La2Ru2Cu (space group Immm, no. 71) by r²SCAN → spectral reflectance R(λ) at 450 nm 56 %, spectral reflectance R(λ) at 550 nm 54 %, spectral reflectance R(λ) at 633 nm 54 %, spectral reflectance R(λ) at 650 nm 55 %
Ti2SbN (space group P63/mmc) by r²SCAN → spectral reflectance R(λ) at 450 nm 57 %, spectral reflectance R(λ) at 550 nm 50 %, spectral reflectance R(λ) at 633 nm 57 %, spectral reflectance R(λ) at 650 nm 58 %
Sc3Al5 (space group Cmcm, no. 63) by r²SCAN → spectral reflectance R(λ) at 450 nm 49 %, spectral reflectance R(λ) at 550 nm 54 %, spectral reflectance R(λ) at 633 nm 55 %, spectral reflectance R(λ) at 650 nm 55 %
SrPt6Au6 (space group Immm, no. 71) by r²SCAN → spectral reflectance R(λ) at 450 nm 54 %, spectral reflectance R(λ) at 550 nm 57 %, spectral reflectance R(λ) at 633 nm 61 %, spectral reflectance R(λ) at 650 nm 62 %
Sr2Zn6Si3 (space group P-62m, no. 189) by r²SCAN → spectral reflectance R(λ) at 450 nm 57 %, spectral reflectance R(λ) at 550 nm 52 %, spectral reflectance R(λ) at 633 nm 48 %, spectral reflectance R(λ) at 650 nm 47 %
CaCoRuP2 (space group I-4m2) by r²SCAN → spectral reflectance R(λ) at 450 nm 46 %, spectral reflectance R(λ) at 550 nm 49 %, spectral reflectance R(λ) at 633 nm 46 %, spectral reflectance R(λ) at 650 nm 47 %
MgPd4Bi (space group C2/m, no. 12) by r²SCAN → spectral reflectance R(λ) at 450 nm 51 %, spectral reflectance R(λ) at 550 nm 58 %, spectral reflectance R(λ) at 633 nm 61 %, spectral reflectance R(λ) at 650 nm 62 %
PtGa3 (space group Cmcm, no. 63) by r²SCAN → spectral reflectance R(λ) at 450 nm 62 %, spectral reflectance R(λ) at 550 nm 60 %, spectral reflectance R(λ) at 633 nm 60 %, spectral reflectance R(λ) at 650 nm 60 %
MnCoNiAl (space group F-43m) by r²SCAN → spectral reflectance R(λ) at 450 nm 45 %, spectral reflectance R(λ) at 550 nm 51 %, spectral reflectance R(λ) at 633 nm 50 %, spectral reflectance R(λ) at 650 nm 49 %
Ti6AuC4 (space group Cmcm, no. 63) by r²SCAN → spectral reflectance R(λ) at 450 nm 47 %, spectral reflectance R(λ) at 550 nm 45 %, spectral reflectance R(λ) at 633 nm 45 %, spectral reflectance R(λ) at 650 nm 46 %
K2InAs2 (space group C2/m, no. 12) by r2SCAN+rVV10 → spectral reflectance R(λ) at 450 nm 33 %, spectral reflectance R(λ) at 550 nm 32 %, spectral reflectance R(λ) at 633 nm 31 %, spectral reflectance R(λ) at 650 nm 31 %
Ag3Au2Zn9 (space group C2/m, no. 12) by r²SCAN → spectral reflectance R(λ) at 450 nm 70 %, spectral reflectance R(λ) at 550 nm 70 %, spectral reflectance R(λ) at 633 nm 73 %, spectral reflectance R(λ) at 650 nm 74 %